r2SCAN on HSE06 geometries run on wurtzite aluminum nitride, N(i)–Y(Al) pair, charge +2, spin 1/2, about C1 symmetry, nucleus: N with 1 N at 1.19 Å, 2 Al at 1.96 to 2.00 Å and 1 Y at 2.42 Å, part of the defect, 1.19 Å from the atom with the most spin (remark: in a test radical the isotropic part was over 25% off the all-electron value) finished: ¹⁴N isotropic hyperfine coupling constant = 8.68 MHz, axial part b of the ¹⁴N hyperfine interaction (A∥ = a_iso + 2b) = 16.5 MHz